At the r²SCAN+rVV10 level, Zr(OEt)4 adsorbed on hydroxylated α-Al2O3(0001), with 15.3 bridging OH per nm² (coverage 0.73 per nm², intact) (remark: not checked against measurements; counts from the monomer, though the vapour can be largely dimers) shows an electronic adsorption energy ΔE$_{ads}$, exothermic negative of -1.97 eV.

According to rev-vdW-DF2//r²SCAN+rVV10, Al(NMe2)3 adsorbed on Si(100)-(2×1), with one H on each dimer atom (coverage 0.85 per nm², intact) (remark: not checked against measurements; counts from the monomer, though the vapour can be largely dimers; at best metastable, as a reacted form is lower in r2SCAN+rVV10) has an electronic adsorption energy ΔE$_{ads}$, exothermic negative of -0.62 eV.

At the r²SCAN+rVV10 level, BMe3 adsorbed on Ir(111), with a quarter layer of O in fcc hollows (2×2) (not dissociated, surface concentration 0.98E14 cm-2) (remark: not checked against measurements) shows an electronic adsorption energy ΔE$_{ads}$, exothermic negative of -0.68 eV.

According to optB88-vdW//rev-vdW-DF2, NO on Si-terminated NiSi$_2$(111) (remark: the same calculation in rev-vdW-DF2 missed its lab check; the surface itself rearranges) has an adsorbate binding energy (negative = attractive) of -1.77 eV and a formation energy relative to NH$_3$(g), H$_2$O(g) and H$_2$(g) of 2.33 eV.

According to RPBE-D3//r²SCAN+rVV10, acetic acid adsorbed on dried amorphous SiO2, with strained, exposed Si and 1.4 free OH per nm² (not dissociated, surface concentration 0.69E14 cm-2) (remark: the same calculation in r2SCAN+rVV10 missed its lab check; one small patch, and a learned potential made the glass; the surface is metastable, as it has a lower form; at best metastable, as a reacted form is lower in r2SCAN+rVV10) has an electronic adsorption energy ΔE$_{ads}$, exothermic negative of -1.16 eV.

According to vdW-DF2, BuPO3H2 adsorbed on Ru(0001), with a full layer of H in fcc hollows (not dissociated, surface concentration 0.63E14 cm-2) (remark: not checked against measurements) has an electronic adsorption energy ΔE$_{ads}$, exothermic negative of -0.63 eV.

At the rev-vdW-DF2 level, PF$_3$ on Si-terminated Mo$_3$Si(110) (remark: this method missed its lab check) shows an adsorbate binding energy (negative = attractive) of -1.44 eV and a formation energy relative to HF(g), PH$_3$(g) and H$_2$(g) of -2.84 eV.

According to optB88-vdW//rev-vdW-DF2, N$_2$ on Co/Si-terminated CoSi(100) (remark: the same calculation in rev-vdW-DF2 missed its lab check) has an adsorbate binding energy (negative = attractive) of -0.99 eV and a formation energy referenced to gas-phase NH$_3$ and H$_2$ of 0.56 eV.